GaSb (F$\bar{4}$3m), Ca substituting for Ga at the (110) antiphase boundary, charge -1, relative to its site in the bulk | HSE06 on r2SCAN geometries (VASP) (remark: not checked against measurements; at some site the defect moved away as it relaxed) | relative energy of the site adjacent to 1 Ga and 3 Sb atoms at a distance of 1.0 Å from the middle of the fault 0.635 eV | site energy at 3.3 Å from the fault center with 4 Sb neighbors -0.068 eV
CSi (F$\bar{4}$3m), Pb_Si at the ISF on the (111) plane, charge 0, relative to its site in the bulk | r2SCAN (VASP) (remark: not checked against measurements) | E$_{site}$ at d = 0.3 Å from the fault center (cation-face side, hexagonal layer) -0.022 eV | segregation energy E$_{seg}$ (negative if favourable) in locally hexagonal stacking, 2.2 Å from the fault centre on the anion-face side -0.045 eV | site energy at 2.8 Å from the fault center toward the cation face (cubic stacking) 0.040 eV | segregation energy E$_{seg}$ (negative if favorable) in locally cubic stacking, 4.7 Å from the fault center on the anion-face side 0.009 eV | segregation energy E$_{seg}$ (negative if favorable) in locally cubic stacking, 12.3 Å from the fault center on the anion-face side 0.000 eV